Calculated properties

monoclinic MnVO4 (Pc) was studied in r²SCAN+U, where its net magnetic moment equals 0.7 μB per atom.
BSCCO-2223 (Sr2Ca2Bi2Cu3O10) was studied in r²SCAN+U, where its net magnetic moment equals 0.0 μB per atom.
Within r²SCAN+U, La2MgWO6 (P-1) is found to have a net magnetic moment of 0.0 μB per atom.
Within r²SCAN+rVV10, triclinic Cu(C3H4O3N)2·2H2O (P-1) is found to have a net magnetic moment of 0.0 μB per atom.